BiGaO2S (P4mm); DFT (r2SCAN); largest Pockels coefficient: 9.77 pm/V; largest n3r: 154 pm/V; largest n3r over the permittivity along the field: 7.87 pm/V
magnesium palladium platinum oxide (MgPd2PtO6) (Cmmm), at 600 K; DFT (r2SCAN); cubic forces at classical thermal displacements percent of harmonic: 18; four phonon percent of heat carrying phonons scattering: 15; tunnelling percent of conductivity: 3
In2(CN2)3 (R-3c), holes; r2SCAN+SOC; highest power factor over relaxation time (300 K): 18 ×10¹⁰ W/(m K² s); highest power factor over relaxation time (600 K): 29 ×10¹⁰ W/(m K² s); highest power factor over relaxation time (900 K): 33 ×10¹⁰ W/(m K² s)
BiGaAlSe4 (P4/nnc), at 600 K; r2SCAN+rVV10; lattice thermal conductivity: 1.6 W/(m K); isotopically pure lattice thermal conductivity: 1.6 W/(m K); lattice thermal conductivity in 100 nm grains: 1.1 W/(m K); lattice thermal diffusivity: 1.0 mm²/s; isochoric heat capacity: 1.51 MJ/(m³ K); heat capacity weighted anharmonic linewidth percent of frequency: 2.7
silver gold fluoride (Ag5AuF6) (C2/m), CB electrons; HSE06+SOC; highest power factor over relaxation time (300 K): 5.3 ×10¹⁰ W/(m K² s); highest power factor over relaxation time (600 K): 15 ×10¹⁰ W/(m K² s); highest power factor over relaxation time (900 K): 25 ×10¹⁰ W/(m K² s)
zavaritskite (BiOF); DFT (r2SCAN); percent change of axes for 1 percent of volume (a): 0.25; percent change of axes for 1 percent of volume (c): 0.49
HfZr2Ni3PdAs4 (Pm); HSE06+SOC; undoped conductivity over relaxation time (third, 300 K): 16 ×10¹⁸ per Ω m s; undoped conductivity over relaxation time (third, 600 K): 17 ×10¹⁸ per Ω m s; undoped conductivity over relaxation time (third, 900 K): 18 ×10¹⁸ per Ω m s
cinnabar-type HgSe (P3221), p-type carriers; r2SCAN+SOC (remark: The undoped crystal's own electrons and holes change the coefficient by 10 μV/K or more up to 10¹⁸ per cm³ at 900 K, and the second set's often at heavier doping and lower temperature too. Those values hang on the gap, and on giving electrons and holes the same relaxation time. r2SCAN usually makes a gap too narrow. HSE06 gives these bands a gap of 1.40 eV); highest power factor over relaxation time (300 K): 12 ×10¹⁰ W/(m K² s); highest power factor over relaxation time (600 K): 29 ×10¹⁰ W/(m K² s); highest power factor over relaxation time (900 K): 45 ×10¹⁰ W/(m K² s)
half-Heusler TaCoSn (F-43m); DFT (r2SCAN); electronic permittivity: 19.4; ionic permittivity: 10.1; refractive index: 4.40; birefringence: 0.000; reflectance below the gap: 0.397; electronic polarisability: 10.6 Å³ per formula unit
Cu2VO3(AsO4) (Cm); DFT (r2SCAN); net moment: 0.00 μB per atom
indium niobium oxide (InNbO4) (C2/m), at 300 K; DFT (r2SCAN); median free path (heat carriers): 36 nm; median speed (heat carriers): 2.9 km/s; median lifetime (heat carriers): 8.5 ps
Ga7BN8 (Cm); DFT (r2SCAN) (remark: signs depend on the cell's orientation); ions' part of the Pockels coefficient (r11): -1.07 pm/V; ions' part of the Pockels coefficient (r42): -0.54 pm/V; ions' part of the Pockels coefficient (r21): 0.66 pm/V; ions' part of the Pockels coefficient (r62): 0.57 pm/V; ions' part of the Pockels coefficient (r23): -0.41 pm/V; ions' part of the Pockels coefficient (r31): 0.55 pm/V
Zn(OH)2 (P212121), at 300 K; DFT (r2SCAN); frequency below which heat is carried in 100 nm grains (50%): 54 cm-1; frequency below which heat is carried in 100 nm grains (90%): 106 cm-1
WOBr4 (I4), at 300 K; r2SCAN+rVV10; cubic forces at classical thermal displacements percent of harmonic: 16; four phonon percent of heat carrying phonons scattering: 19; tunnelling percent of conductivity: 2
ytterbium cadmium antimonide (YbCd2Sb2) (P-3m1), p-type carriers; r2SCAN+SOC (remark: The undoped crystal's own electrons and holes change the coefficient by 10 μV/K or more up to 10²¹ per cm³ at 300 K, up to 10²¹ at 600 K and up to 10²¹ at 900 K, and the second set's often at heavier doping and lower temperature too. Those values, of which some even have their sign reversed, hang on the overlap, and on giving electrons and holes the same relaxation time. r2SCAN can close a real gap); Seebeck coefficient at 900 K (doping 1e+18 per cm³): -76 μV/K; Seebeck coefficient at 900 K (doping 1e+19 per cm³): -77 μV/K; Seebeck coefficient at 900 K (doping 1e+20 per cm³): -77 μV/K; Seebeck coefficient at 900 K (doping 1e+21 per cm³): -85 μV/K
copper ruthenium oxide (CuRu2O6) (P42/mnm); DFT (r2SCAN); mean phonon frequency: 374 cm-1; Debye temperature of the mean phonon frequency: 717 K; widest phonon gap: 0 cm-1; zero point energy: 69.5 meV/atom; isochoric specific heat at 298 K: 0.467 J/(g K)
magnesium mercury sulfide (MgHgS2) (P3m1); DFT (r2SCAN); powder d: 19.2 pm/V; largest d with pump and harmonic polarised alike: 25.4 pm/V; Miller ratio: 0.181 pm/V
Hf2TeS6 (C2/m), at 300 K; r2SCAN+rVV10; median speed (heat carriers along the best direction): 2.7 km/s; median lifetime (heat carriers along the best direction): 24 ps
lutetium hafnium oxide (Lu4Hf3O12) (P-1), at 300 K; DFT (r2SCAN); lattice thermal conductivity (a): 5.7 W/(m K); lattice thermal conductivity (b): 6.4 W/(m K); lattice thermal conductivity (c): 4.9 W/(m K)
colquiriite LiCaAlF6; DFT (r2SCAN); highest phonon frequency: 716 cm-1; highest longitudinal phonon frequency at gamma: 716 cm-1; mean phonon frequency: 329 cm-1; Debye temperature of the mean phonon frequency: 632 K; widest phonon gap: 54 cm-1; zero point energy: 61.2 meV/atom
calcium manganese tin oxide (CaMn2SnO6) (R3); r2SCAN+U and HSE06; elastic constant (C15): 9.9 GPa
CaTa2O6 (P42/mnm); DFT (r2SCAN); highest phonon frequency: 881 cm-1; mean phonon frequency: 359 cm-1; Debye temperature of the mean phonon frequency: 689 K; widest phonon gap: 81 cm-1; zero point energy: 66.8 meV/atom; isochoric specific heat at 298 K: 0.344 J/(g K)
In4GeS3 (I4/mmm), electrons; r2SCAN+SOC (remark: The undoped crystal's own electrons and holes change the coefficient by 10 μV/K or more up to 10²¹ per cm³ at 300 K, up to 10²¹ at 600 K and up to 10²¹ at 900 K, and the second set's often at heavier doping and lower temperature too. Those values hang on the overlap, and on giving electrons and holes the same relaxation time. r2SCAN can close a real gap. HSE06 gives these bands no gap); Seebeck coefficient at 600 K (doping 1e+18 per cm³): -5 μV/K; Seebeck coefficient at 600 K (doping 1e+19 per cm³): -5 μV/K; Seebeck coefficient at 600 K (doping 1e+20 per cm³): -5 μV/K; Seebeck coefficient at 600 K (doping 1e+21 per cm³): -3 μV/K
clinopyroxene MgGeO3 (C2/c); DFT (r2SCAN); band edge's slope at 300 K (valence edge at a fixed lattice): 0.43 meV/K; band edge's zero point shift (valence edge at a fixed lattice): 340 meV; band edge's shift at 300 K (valence edge at a fixed lattice): 403 meV